formula  symmetry  functional  magnetic moment [Bohr magnetons per atom]
orthorhombic Cl3 Cs1 Li1 Na1  Imm2, no. 44  r2SCAN meta-GGA  0.00
hexagonal Ag1 Hg3 Pd2 Ra3  P-62m, no. 189  r2SCAN meta-GGA  0.00
hexagonal Be2 F1 Si3 Th3  P-62m, no. 189  r2SCAN meta-GGA  0.00
tetragonal C2 F1 Pd1 Rb3  P4/mmm, no. 123  r2SCAN+rVV10  0.00
tetragonal Ag5 Ca1 Mg1  I-4m2, no. 119  r2SCAN meta-GGA  0.00
trigonal Ge1 Pd2 Te6  P-3m1, no. 164  r2SCAN meta-GGA  0.00
monoclinic C2 N2 O5 Ti2  C2/m, no. 12  r2SCAN+rVV10  0.00
monoclinic ordered KTa0.5Nb0.5O3  Cm, no. 8  r2SCAN meta-GGA  0.00
rhombohedral In2 Ir3 S2  R-3m, no. 166  r2SCAN meta-GGA  0.00
tetragonal Cu1 I2 Tl1  I4/mcm, no. 140  r2SCAN+rVV10  0.00
monoclinic Cl2 S1 Ta1  C2/m, no. 12  r2SCAN+rVV10  0.00
hexagonal O4 P1 Tl3  P63, no. 173  r2SCAN+rVV10  0.00
tetragonal Ag1 Au1  P4/nmm, no. 129  r2SCAN meta-GGA  0.00
hexagonal Ge1 P3 Pt4 Sr4  P-6m2, no. 187  r2SCAN meta-GGA  0.00
ZrCu4Ag  F-43m  r2SCAN meta-GGA  0.00
monoclinic Cu3 Ni1 Si4 Y4  Pm, no. 6  r2SCAN meta-GGA  0.00